Simulation summary

Crystal; Space group; System; Method; Remark; Result
unsupported 8-cation-layer slab model of the (01-12) surface of α-Al2O3 (corundum, R-3c); -; indexed on a 4.8 × 4.8 × 13.0 Å cell, with 2 HF taken up on each face per 24 Å² cell; LDA on r²SCAN+rVV10 geometries; not checked against measurements; "surface energy per unit area (mean of both faces, relative to the crystal and free HF at 0 K) -1.03 J m-2; E_rel (refs. bulk R-3c α phase and free HF, 0 K) -194.7 meV per cation; E_ads per HF on the clean slab (negative if exothermic) -2.322 eV"
TiN; No. 225; Mn(N), rich limits set by the pure elements or spontaneous vacancies, ignoring other compounds; optB86b-vdW on r²SCAN geometries; not checked against measurements; "Mn impurity formation energy in the Ti-rich limit, referenced to bulk Mn 4.61 eV; Mn impurity formation energy in the N-rich limit, referenced to bulk Mn 7.12 eV"
HfO2; No. 29; As(i) diffusion, path: the lowest for long-range travel along one line, charge -1; HSE06; "a rival form or path lies close; not checked against measurements"; "volume of migration, defined as +∂E_m/∂p -3.3 Å3; strain derivative of the migration barrier for biaxial strain in the (001) plane (tensile positive) 198 meV/%; strain coefficient of the migration energy under uniaxial tension along [100] 32 meV/%"
InGaZnO4 (amorphous, quench rate = 270 K/ps); -; "Ga atom (bonded to 4 O; 3.81 Å from the defect) at an O vacancy holding one H (charge +1; as H on metal; the missing O was bonded to 2 In and 2 Ga; nearest metals Ga at 1.8 Å, In at 2.1 Å, Ga at 2.3 Å, In at 2.5 Å and In at 3.6 Å)"; HSE06 on r²SCAN geometries; "such values missed their lab check; a learned potential made the glass"; ⁷¹Ga quadrupole coupling C_Q (eQV_zz/h) 19.8 MHz
clean (0001) facet of Ru; -; "reaction HfCl4 → HfCl3* + Cl* at a full inhibitor layer of methanethiol (bound by MeSH → CH3S* + ½ H2; 6.3 per nm²), 1.57 nm² cell"; r²SCAN+rVV10; an unconfirmed saddle; "d_TS(Hf–Cl), reacting atoms 3.37 Å; d_TS(Cl–Ru), reacting atoms 2.58 Å"
reactant complex of the gas-phase protolysis Co(tmeda)Cl2 + CH3OH → Co(tmeda)(CH3O)Cl + HCl; -; "quartet; tmeda: tetramethylethylenediamine"; PW6B95-D3(BJ)//ωB97X-D3(BJ); not checked against measurements; enthalpy at 298 K with respect to the infinitely separated reactants -47.9 kJ mol⁻¹
alpha-quartz SiO2; -; As(Si)-F(O), charge -1, spin 1/2, about C1 symmetry, nucleus: O with 1 Si at 1.60 Å and 1 As at 1.83 Å, 1.83 Å from the atom with the most spin; r²SCAN on HSE06 geometries; this charge is never the stable one; "¹⁷O nuclear quadrupole coupling e²Qq/h -6.49 MHz; Voronoi spin population of the atom 0.048 electrons"
one In atom on free-standing single-layer h-BN with a tetravacancy (one N and its three neighbours) where O replaces each of the 6 rim atoms; -; -; RPBE on r²SCAN+rVV10 geometries; the same calculation in r2SCAN+rVV10 missed its lab check; "maximum binding energy over all sites, relative to the free atom (positive = bound) 0.00 eV; saddle-point energy for passing through, measured from the free-atom limit 1.52 eV; ΔE at the most stable site, relative to an adatom on the defect-free sheet -0.10 eV; saddle-point energy for permeation through the sheet, relative to an adatom on the pristine sheet 1.41 eV"